DFT results

compound & space group & system & method & computed band gap [eV] \\
\hline
Sc6Zn5Sn & Cmmm & - & mBEEF & 0.0 \\
Mg2SeI2 & R-3m & freestanding sheet, layer number N = 1 & optB88-vdW & 2.8 \\
ScInW2O8 & P-3m1 & - & r2SCANh & 4.6 \\
TaSn2 & P6222 & (0001) surface, 4.9 Å film & HSE06 & 0.0 \\
SrPbSe2 (110) surface & P4/mmm & 15.4 Å thick layer & r²SCAN & 1.3 \\
La2AsSe & C2/c & - & r2SCAN+SOC & 0.0 \\
In2GaTeSe2 & Cm & freestanding sheet, layer number N = 1 & r2SCAN+D3(BJ) & 1.8 \\
Mg5Zn (11-20) surface & P-6m2 & 7.8 Å thick layer & LDA & 0.0 \\
HfPd4In3 (100) surface & I4/mmm & 9.3 Å thick layer & r²SCAN & 0.0 \\
HfMo2Ga2 & - & slab cut parallel to the (100) plane, about 10 Å thick, orientation given in the ordered crystal's axes, with indium in place of the outermost gallium & BEEF-vdW & 0.0 \\
ScAgTiS4 & Imma & - & TM & 0.0 \\
Fe2PtPdNi2 & P4/mmm & (110) surface, 7.4 Å film & HISS & 0.0 \\
NbNi4 (001) surface & Imma & 12.2 Å thick layer & HSE12 & 0.0 \\
RhCoCuAl3 (010) surface & Amm2 & 4.1 Å thick layer & LDA & 0.0 \\
YPd2Au8 & - & slab cut parallel to the (100) plane, about 7 Å thick, orientation given in the ordered crystal's axes, with lithium in place of the outermost gold & MVS & 0.0 \\
V5CoPt4 & P4/mmm & - & r2SCAN+rVV10 & 0.0 \\